Calculated properties

Q: What does MACE-MPA-0 (machine-learned potential) give for trigonal Na₂PO₈Cl (P3, no. 143) (+3% strain along [0001], no Poisson relaxation)?
A: The energy relative to the unstrained cell is 2.338 meV/atom and the uniaxial stress, positive in tension is 0.967 GPa.

Task: estimate the SevenNet-l3i5 (machine-learned potential) result for trigonal Al₄HfC₄ (P3̄m1, no. 164).
Answer: bulk modulus 175 GPa

Task: estimate the LDA result for trigonal SnSi₅C₆ (P3m1, no. 156).
Answer: formation energy 0.00 eV/atom

Q: What does PET-OMat-S (machine-learned potential) give for HfSiGe2 (P-4m2)?
A: The elastic constant C11 is 74.45 GPa, the elastic constant C12 is 34.39 GPa, the elastic constant C13 is 68.01 GPa, the elastic constant C33 is 119.2 GPa and the elastic constant C44 is -6.31 GPa.

Task: estimate the PBE result for Ta2O5 (C2/m) (remark: without LO-TO splitting).
Answer: highest zone-center phonon 963 cm-1

Q: What does rev-vdW-DF2 give for hexagonal BN (P6̄m2, no. 187) (uniaxially strained by +0.5% along [112̄0])?
A: The lowest optical phonon at the zone centre (negative if imaginary) is 49.51 cm⁻¹.

Q: What does LDA give for rhombohedral ScY₂AlO₆ (R3, no. 146)?
A: The volume is 11.7 Å³/atom.

Q: What does GW (G0W0 from PBE) give for AlTaO4 (Cmmm) (at 6 GPa)?
A: The theoretical smallest direct gap is 3.554 eV.

Task: estimate the PBE+U result for hexagonal EuPt₄In₄ (P6₃/mmc, no. 194).
Answer: largest spin moment on one atom 6.670 μB

Task: estimate the PBEsol result for GeSn5N8 (F-43m) (+3% uniaxial strain along [001]).
Answer: volume 12.8 Å³/atom

Task: estimate the PBEsol result for orthorhombic LaGaO₃ (Imma, no. 74) (ε_biax = -2.4% in the (010) plane).
Answer: longest distance from Ga to its first shell of neighbours 2.022 Å and strain normal to the (010) plane 2.481 %

Task: estimate the PBE result for rhombohedral NaLiNb₂O₆ (R3, no. 146) (ε_biax = -1.6% in the (0001) plane).
Answer: theoretical smallest direct gap 4.073 eV

Task: estimate the PBE result for trigonal HfTiVN₃ (P3m1, no. 156) (ε_biax = -0.8% in the (112̄0) plane) (remark: doubtful).
Answer: density of states within about 0.2 eV of the Fermi level 0.509 states/eV per atom, energy relative to the unstrained cell 2.176 meV/atom and mean in-plane stress, positive in tension -4.345 GPa

Task: estimate the PBEsol result for monoclinic SnMgO₂ (P2₁/m, no. 11) (ε_biax = -1% in the (001) plane).
Answer: electron effective mass 0.62 m_e

Q: What does PBE give for fluorite-type SiO₂?
A: The formation energy is -1.51 eV/atom.
Measurements on SiO2 (phase not stated) find a formation enthalpy of -910.7 kJ/mol, or -3.146 eV/atom (298 K).

Task: estimate the PBEsol result for rhombohedral AgIn (R3̄m, no. 166).
Answer: density 9.239 g/cm³, mean distance to the nearest neighbour 2.941 Å, lattice constant a 3.168 Å, lattice constant c 13.82 Å and mean distance from the Ag site to its 6 nearest neighbours 2.941 Å

Task: estimate the r²SCAN+rVV10 result for rhombohedral CuInAsCl (R3m, no. 160).
Answer: density of states within about 0.2 eV of the Fermi level 0.338 states/eV per atom

Q: What does revPBE give for rock salt MgS?
A: The elastic constant C11 is 130.4 GPa.

Q: What does PBE+D3(BJ) give for Mo3ReS5Se3 (P3m1)?
A: The formation energy is -0.73 eV/atom.

Task: estimate the PBEsol result for trigonal Pt₂Pd₃Ge₂Sn₃ (P3m1, no. 156) (external pressure of 6 GPa).
Answer: volume 18.7 Å³/atom

Task: estimate the PBE result for ScAu2FeO4 (C2/m) (+0.5% biaxial strain in the (001) plane).
Answer: largest spin moment on one atom 3.819 μB, energy relative to the unstrained cell 0.277 meV/atom and mean in-plane stress, positive in tension 0.942 GPa

Q: What does TPSS give for CuPt-ordered InGaSb2 (R3m) (-1.2% biaxial strain in the (0001) plane)?
A: The energy relative to the unstrained cell is 2.982 meV/atom and the mean in-plane stress, positive in tension is -1.139 GPa.

Task: estimate the PBE result for monoclinic Ni₃Cu₃Sn₂ (Pm, no. 6) (-3% strain along [100], no Poisson relaxation).
Answer: mean distance to the nearest neighbour 2.546 Å, shortest distance from Cu to its first shell of neighbours 2.517 Å and longest distance from Cu to its first shell of neighbours 2.793 Å

Q: What does PBE give for rhombohedral TaNb₃Co₈ (R3m, no. 160) (ε_biax = -1% in the (0001) plane)?
A: The magnetic moment is 0.08 μB/atom.